Simulation summary

RPBE//rev-vdW-DF2 gives CH2CNC/Ru(10-15) (remark: the same calculation in rev-vdW-DF2 missed its lab check) a reaction energy to form it from the gases CH4, NH3 and H2 of 4.64 eV.

r2SCAN+rVV10//rev-vdW-DF2 predicts that CH3C(CH2)O/Mo(110) (remark: the same calculation in rev-vdW-DF2 missed its lab check) has a reaction energy to form it from the gases CH4, H2O and H2 of 1.17 eV.